{"compound": "Ge", "system": "substitutional I atom (I_Ge), charge state +1", "method": "PBEsol", "remark": "rough, as its electronic state depends on the k-points; the host's gap nearly or wholly closes in this functional; the force constants are rough", "smallest eigenvalue of the on-site force-constant matrix of I [eV/Å²]": 2.7, "on-site force constant of I along the intermediate principal axis [eV/Å²]": 2.7, "largest eigenvalue of the on-site force-constant matrix of I [eV/Å²]": 3.2}